Pd2Pt [No. 139] was studied in r2SCAN meta-GGA, where its abs. cross section per particle volume (small sphere in water, 400–700 nm) equals 13 μm²/μm³ and its abs. cross section per particle volume (small sphere in water, 700–1350 nm) equals 2.4 μm²/μm³.
Within r2SCAN meta-GGA, CaAg2Ga5 [No. 71] is found to have an abs. cross section per particle volume (small sphere in water, 400–700 nm) of 11 μm²/μm³ and an abs. cross section per particle volume (small sphere in water, 700–1350 nm) of 3.0 μm²/μm³.
Within r2SCAN meta-GGA, VAl [No. 51] is found to have an abs. cross section per particle volume (small sphere in water, 400–700 nm) of 13 μm²/μm³ and an abs. cross section per particle volume (small sphere in water, 700–1350 nm) of 5.2 μm²/μm³.
Within r2SCAN meta-GGA, Zr2Be2Zn [No. 65] is found to have an abs. cross section per particle volume (small sphere in water, 400–700 nm) of 16 μm²/μm³ and an abs. cross section per particle volume (small sphere in water, 700–1350 nm) of 4.5 μm²/μm³.